{"compound": "α-cristobalite SiO₂(101) surface with 4.9 single silanol groups per nm²", "system": "band of the Si-O stretch of OH bonded to Si (mixed with the bend of OH bonded to Si; motion of the slab's own bonds; 5 modes per cell) at the reacting site before the step O-H* + InMe3 → O-InMe2* + CH4, 1.6 nm² cell", "method": "r2SCAN+rVV10", "average bond length for the stretching mode [Å]": 1.630, "bond-parallel Cartesian force constant k∥ between the two bonded atoms [eV/Å²]": 26.4, "portion of the band attributable to the stated motion [%]": 51}
{"compound": "elementary step acac* + HCOOH* -> Hacac* + HCOO* on the Ir(100) surface", "system": "Hacac: acetylacetone (enol), acac: acetylacetonate", "method": "RPBE//rev-vdW-DF2", "remark": "not checked against measurements", "reaction energy at infinite separation of the adsorbed species [eV]": -0.46}
{"compound": "Si(100)-2×1 with the dangling bond of every dimer atom saturated by one H", "system": "etch step (*Si)2(*SiH)Si• + XeF2(g) → (*Si)2(*SiH)SiF + XeF(g) (the dangling bond taking F from XeF2), 1.18 nm² cell", "method": "r2SCAN+rVV10", "remark": "not checked against measurements; other bonds change too", "net energy change from isolated reactants to isolated products [eV]": -3.27, "energy of the adsorbed products relative to the separated reactants [eV]": -6.31, "desorption energy of the gas-phase product [eV]": 3.04}
{"compound": "RuO(EtCp) adsorbed on Ru(10-15) precovered with 11.8 O per nm²", "system": "1.35 nm² cell", "method": "optB88-vdW//rev-vdW-DF2", "remark": "the same calculation in rev-vdW-DF2 missed its lab check on clean surfaces; the layer rearranges into a higher form than its reference, and a lower one may exist; an adsorbate's ring lies on the surface, and has nearly left its metal; the search may have missed a lower arrangement of the layer; it binds differently on the clean surface", "change in adsorbate binding energy from the clean surface (positive = weakened, negative = strengthened) [eV]": 2.54}